Computed values

a-InGaZnO4 cooled at a rate of 3 × 10¹² K/s, Ga atom (neighbours O at 1.81, 1.82 and 1.92 Å; H at 1.66 Å; nearest metal Zn at 3.05 Å; 1.66 Å from the defect) at an O vacancy holding two H (charge 0; as two H on metals; the missing O was bonded to 2 In and 1 Ga; nearest metals Ga at 1.9 Å, In at 2.0 Å, In at 2.5 Å, Zn at 3.1 Å and Ga at 3.4 Å) by r2SCAN (remark: such values missed their lab check; a learned potential made the glass) => quadrupole coupling C_Q of ⁷¹Ga -17.6 MHz, field-gradient asymmetry η 0.47